Calculated properties

## LaIr₂Ga₂ (space group P4/nmm), (100) surface plane, 6.4 Å thick film
PET-OMAD-S (machine-learned potential) results
surface energy: 1.37 J/m²

## Ti₂ZnGe₃ (space group Amm2), (010) surface plane, 7.3 Å thick film
SG4 results
remark: doubtful: it includes the strain energy of another functional's geometry
surface energy: 2.10 J/m²